DFT results

Formula	Symmetry	System	Functional	Remark	Result
bixbyite indium(III) oxide	-	interstitial N atom (N_{i}), charge 0, spin 1/2, about C1 symmetry, nucleus: O with 1 N at 1.34 Å and 2 In at 2.07 to 2.34 Å, part of the defect, 1.34 Å from the atom with the most spin	DD-PBE0 on HSE06 geometries	-	¹⁷O isotropic hyperfine coupling constant -32.8 MHz; axial component of the ¹⁷O hyperfine tensor, (A∥ − A_iso)/2 -62.3 MHz; oxygen-17 quadrupole coupling constant (QCC) -10.4 MHz; N↑ − N↓ in the atom's Voronoi cell 0.350 electrons
gas-phase dissociation GaMe2(OPh)⁻ → GaMe(OPh) + CH3⁻	-	-	ωB97M-V//ωB97X-D3(BJ)	not checked against measurements	dissociation energy at 0 K 3.59 eV
RuAl	Pm-3m	antiphase boundary on (112), with a shift of 1/2[11-1], after sliding sideways from the ideal structure	r2SCAN	rough	normal displacement across the fault (positive for expansion) 0.10 Å
CH3CH(CH3)OH adsorbed on the Ir(111) surface	-	-	detailed balance with unit sticking on optB88-vdW//rev-vdW-DF2	the same calculation in rev-vdW-DF2 missed its lab check on binding energies	log10 of the desorption rate constant in s⁻¹ at 200 °C 7.6; log10 of the desorption rate constant in s⁻¹ at 300 °C 9.1; log10 of the desorption rate constant in s⁻¹ at 400 °C 10.2
polar orthorhombic (Pca21) ZrO2 with Ga on 3.12% of the cation sites and F on 1.56% of the anion sites	-	stress-free, one quasi-random Zr31GaO63F cell	PBEsol	not checked against measurements	calculated band gap Eg (counting any defect levels) 3.90 eV
vacant O site in amorphous In–Zn oxide (In:Zn = 1:1)	-	realization no. 7 of the 162-atom cell	DD-PBE0	a learned potential made the glass; not checked against measurements; corrected for the glass's own relaxation	long-range migration barrier from the lowest-energy site, charge state +2 1.44 eV
Nb,N-codoped polar orthorhombic Hf0.5Zr0.5O2 (Pca2₁) with Nb on 12.5% of cation sites and N on 6.25% of anion sites	-	mechanically free, single SQS configuration Hf14Zr14Nb4O60N4, uniform polarization flip, spacer layers turn polar and polar layers turn into spacers	r²SCAN+rVV10	not checked against measurements	energy of the switched state referenced to the as-built state, dopants staying on the same sites 29.6 meV per formula unit; Psp (half the switching charge along c) 56.5 μC cm⁻²
TaI3 adsorbate on Al3Ta(110), Al-terminated	-	-	detailed balance with unit sticking on RPBE//rev-vdW-DF2	the same calculation in rev-vdW-DF2 missed its lab check on binding energies	log10 of the desorption rate constant in s⁻¹ at 200 °C -15.4; log10 of the desorption rate constant in s⁻¹ at 300 °C -9.5; log10 of the desorption rate constant in s⁻¹ at 400 °C -5.5
Mg and Si co-doped wurtzite GaN (12.5% and 12.5% of cation sites, respectively)	-	0 GPa, Ga36Mg6Si6N48 quasirandom supercell, single configuration	PBEsol	not checked against measurements	longitudinal acoustic velocity along c (open circuit) 8.13 km/s
Q³ α-cristobalite SiO2(101) surface (4.9 SiOH nm⁻²)	-	band of the Si-O stretch of O bonded to two Si (mixed with the O-Si stretch of SiH3 bonded to O; one mode per cell) at the reacting site after the step O-H* + SiH3(NiPr2) → O-SiH3* + HNiPr2, A_cell = 1.6 nm²	PBEsol	such values missed their lab check in r2SCAN+rVV10; the product may have lower forms	harmonic vibrational frequency 1143 cm^-1
an extra Ru atom in amorphous HfAl2O5	-	charge -1, mean over cells' lowest sites	r2SCAN	a learned potential made the glass	net Bader charge of Ru -0.36 e; total magnetic moment 1 Bohr magnetons
gas-phase dissociative ionization e⁻ + TiCl2(NMe2)2 → TiCl(NMe2)2 + Cl⁺ + 2 e⁻	-	-	B2GP-PLYP-D3(BJ)//ωB97X-D3(BJ)	not checked against measurements	thermochemical threshold at 0 K 17.65 eV